DFT results

cubic perovskite PbTiO₃ by r²SCANh -> net magnetization 0.00 Bohr magnetons per atom
monoclinic PrTaO₄ [P2/c, #13] by r²SCAN (remark: 4f moments left out) -> net magnetization 0.00 Bohr magnetons per atom
cubic AgCd [Fd-3m, #227] by r²SCAN -> net magnetization 0.00 Bohr magnetons per atom
Ce2U5O13 [P1] by r²SCAN+U -> net magnetization 0.60 Bohr magnetons per atom
trigonal CdIr₂O₆ [P-31m, #162] by r²SCAN -> net magnetization 0.00 Bohr magnetons per atom
Li2DyPb [Fm-3m] by r²SCAN (remark: 4f moments left out) -> net magnetization 0.00 Bohr magnetons per atom
Cu2ZnGeSe4 [I-4] by r²SCAN -> net magnetization 0.00 Bohr magnetons per atom
NaGa2H7 [C2] by r²SCAN -> net magnetization 0.00 Bohr magnetons per atom
monoclinic LiSi₂N₃ [Cc, #9] by PBE -> net magnetization 0.00 Bohr magnetons per atom
monoclinic MnTa₂O₅F₂ [C2/c, #15] by r²SCAN+U -> net magnetization 0.00 Bohr magnetons per atom
monoclinic NaMn₂O₄ [C2/m, #12] by r²SCAN+U -> net magnetization 0.00 Bohr magnetons per atom
hexagonal Ti₅CSb₃ [P6₃/mcm, #193] by r²SCAN -> net magnetization 0.00 Bohr magnetons per atom